alpha-Al₂O₃, Cuᵢ center, charge +3, spin 1, about S6 symmetry, nucleus: Al with 6 O at 1.80 to 1.98 Å, 2.28 Å from the atom with the most spin, mean of 2 alike | PBEsol on HSE06 geometries (remark: the isotropic part lacks core polarization) | ²⁷Al isotropic hyperfine coupling constant: -4.73 MHz | b(²⁷Al) = (A∥ − A_iso)/2: 0.64 MHz